O interstitial near the amorphous Al2O3/amorphous InGa3Zn2O8 interface, host a-InGa3Zn2O8, depth from interface 1: 0.2 Å, bonded neighbors: 1 O at q = +2, 2 Ga and 2 Zn at q = -2 by HSE06 hybrid DFT (remark: one site in one model; this method missed its lab check) → isotropic O-17 hyperfine coupling of the atom with the most spin (charge state +1) -45.8 MHz
SiO2 (space group P41212), α-cristobalite, uniaxial tension along [110], other stresses relaxed by r2SCAN meta-GGA (remark: the structure may change to another form before the highest stress; past the first instability in r2SCAN) → volume change (at 22.5% tensile strain) 21.9 %, volume change (at 25% tensile strain) 22.3 %, volume change (at 27.5% tensile strain) 22.9 %, volume change (at 30% tensile strain) 23.4 %, volume change (at 32.5% tensile strain) 24.1 %, volume change (at 35% tensile strain) 24.9 %
the gas-phase ligand exchange ScBr3 + BCl3 → ScBr2Cl + BBrCl2 by collision-limit rate theory on r2SCAN-D4//ωB97X-D3(BJ) (remark: not checked against measurements; no saddle was found, and the real rate may be far lower) → log10 of an upper bound on the rate constant in cm³ molecule⁻¹ s⁻¹ (100 °C, high-pressure limit) -10.4, log10 of an upper bound on the rate constant in cm³ molecule⁻¹ s⁻¹ (200 °C, high-pressure limit) -10.0, log10 of an upper bound on the rate constant in cm³ molecule⁻¹ s⁻¹ (300 °C, high-pressure limit) -9.8, log10 of an upper bound on the rate constant in cm³ molecule⁻¹ s⁻¹ (400 °C, high-pressure limit) -9.7
hydrogenated a-SiC containing 42 atom % H (Si40C44H60 supercell), reaction Si-H + HBr → Si-Br + H2 of one molecule with one Si-H bond, one representative scissile bond of 1.49 Å, first coordination shells: 2 H and 2 C around the attacked Si, 1 Si around the leaving H by r2SCAN on r2SCAN+rVV10 geometries (remark: not checked against measurements; the glass is a bond-switching model) → energy of the molecule beside the bond before it reacts (relative to the free gas and the empty glass) 0.75 eV
Si(100)-2×1 fully covered by H-Si-Si-H dimers, one impact of a neutral 15 eV Ar atom, incident along the surface normal, on a trajectory passing 1.92 Å from the Si atom 1.2 Å below the top and 0.14 Å from the Si atom 2.5 Å below the top, substrate at 0 K, depth measured down from the topmost host atom, negative above it by r2SCAN molecular dynamics (remark: one trajectory, not a mean) → depth of the projectile (at 1.3 fs) -2.74 Å, depth of the projectile (at 8.9 fs) -2.09 Å, depth of the projectile (at 16.6 fs) -1.44 Å, depth of the projectile (at 24.3 fs) -0.79 Å, depth of the projectile (at 32.4 fs) -0.14 Å, depth of the projectile (at 41.7 fs) 0.49 Å
amorphous oxide of In and Ga in the atomic ratio 2:1, O atom (bonded to 2 In and 2 Ga; 3.05 Å from the defect) at interstitial H (charge -1; as H on metal; nearest metals Ga at 1.7 Å, In at 1.9 Å, In at 2.9 Å, In at 3.2 Å and Ga at 3.6 Å) by r2SCAN meta-GGA (remark: not checked against measurements; a learned potential made the glass; usually not the lowest form at this charge; without the cell's charged background, about 0.2 eV higher per unit of positive charge; with the core hole its sign may differ) → initial-state O 1s binding-energy shift (relative to its element's mean in the defect-free film) 0.91 eV, initial-state O 1s binding-energy shift (relative to the same atom without the defect) 0.04 eV
reaction Al(acac)I* → Al(acac)* + I* on Al/Cu-terminated η2-CuAl(001) (axes b < c < a), acac: acetylacetonate by harmonic transition-state theory on rev-vdW-DF2 (remark: this method missed its lab check on barriers) → log10 of the forward rate constant in s⁻¹ (200 °C) 8.2, log10 of the forward rate constant in s⁻¹ (300 °C) 9.0, log10 of the forward rate constant in s⁻¹ (400 °C) 9.5, log10 of the backward rate constant in s⁻¹ (300 °C, per site at unit coverages) 11.5
amorphous indium gallium zinc oxide with an atomic ratio of In:Ga:Zn = 3:2:1, O atom (bonded to 3 In and 1 Ga; 2.96 Å from the defect) at an O vacancy holding one H (charge -1; as H on metal; the missing O was bonded to 1 In, 1 Ga and 1 Zn; nearest metals In at 1.7 Å, Ga at 1.8 Å, Ga at 2.7 Å, Ga at 3.1 Å and In at 3.7 Å) by r2SCAN meta-GGA (remark: such values missed their lab check; a learned potential made the glass; metals trap two of the electrons, and in HSE06 such forms are almost never as stable as charge +1; includes a lasting rearrangement of the glass) → quadrupole coupling C_Q of ¹⁷O -2.35 MHz, field-gradient asymmetry η 0.62
hydrogen interstitial (H_i) in a-In-Sn-Zn-O with In:Sn:Zn = 3:1:2, sample mean, E_F at the conduction-band edge, referenced to ½H2 by HSE06 (relaxed in HSE06) (remark: a learned potential made the glass; the activation energy is too high, to judge by measurements on In-Ga-Zn oxides) → lowest formation energy plus long-range migration barrier (charge +1) -0.12 eV
beta-Ga2O3, zirconium-lithium pair (Zr_Ga–Li_Ga), charge +1, spin 1, on the Ga site with 4 O at a mean 1.84 Å and the Ga site with 6 O at a mean 2.00 Å, about C1 symmetry, nucleus: Ga with 4 O at 1.81 to 1.89 Å, 3.54 Å from the atom with the most spin by HSE06 hybrid DFT → net spin on the atom (in its Voronoi cell) -0.006 electrons, net s spin on the atom (in its PAW sphere) -0.005 electrons, net p spin on the atom (in its PAW sphere) -0.010 electrons, net d spin on the atom (in its PAW sphere) 0.005 electrons
amorphous oxide of In and Zn in the atomic ratio 1:2, O atom (bonded to 4 Zn; 3.32 Å from the defect) at interstitial H (charge -1; as a hydroxyl; nearest metals Zn at 2.3 Å, Zn at 2.4 Å, In at 2.8 Å, Zn at 3.0 Å and In at 3.0 Å) by r2SCAN meta-GGA (remark: such values missed their lab check; a learned potential made the glass; it may ionize in a larger cell; metals trap two of the electrons, and in HSE06 such forms are almost never as stable as charge +1) → quadrupole coupling C_Q of ¹⁷O 2.44 MHz, field-gradient asymmetry η 0.69
rutile SnO2 (space group P42/mnm), Al on Sn's site next to Al on Sn's site, charge -1, spin 1/2, about Cs symmetry, nucleus: Sn with 6 O at 2.05 to 2.10 Å, 4.69 Å from the atom with the most spin, mean of 2 alike by HSE06 hybrid DFT (remark: the isotropic part lacks core polarization) → principal ¹¹⁹Sn hyperfine value (smallest in size) 10.2 MHz, principal ¹¹⁹Sn hyperfine value (middle in size) 13.7 MHz, principal ¹¹⁹Sn hyperfine value (largest in size) 13.7 MHz